{"formula": "F2Sr2Te", "sg": "P-3m1", "xc": "HSE06 hybrid DFT", "theoretical smallest direct band-gap energy Eg,dir [eV]": 2.63}
{"formula": "As2BaPb2", "sg": "R-3m", "xc": "rev-vdW-DF2", "magnetic moment per atom [μB/atom]": 0.00}
{"formula": "B19 TiPd", "sg": "Pmma", "case": "(110) surface", "xc": "r2SCAN meta-GGA", "surface energy γ [J/m2]": 1.89}
{"formula": "defect chalcopyrite zinc indium telluride", "case": "(102) face", "xc": "r2SCAN+rVV10", "surface energy γ [J/m2]": 0.51}
{"formula": "I8In2Sr", "sg": "I422", "case": "(100) face", "xc": "r2SCAN+rVV10", "surface energy γ [J/m2]": 0.14}
{"formula": "MoZn3", "sg": "Pm-3m", "case": "compare: mixture", "xc": "BEEF-vdW against the same mixture relaxed again", "formation energy from competing phases (BEEF-vdW) [meV atom⁻¹]": -1}
{"formula": "germanium ditelluride", "sg": "I-42d", "xc": "r2SCAN+rVV10", "mass density [g cm⁻³]": 5.36, "formation energy with respect to competing phases [meV atom⁻¹]": 25, "cohesive energy (E_coh) [eV per atom]": 3.04}
{"formula": "CuRb2S4V", "sg": "Fddd", "xc": "r2SCAN meta-GGA", "theoretical electronic band gap [eV]": 1.45}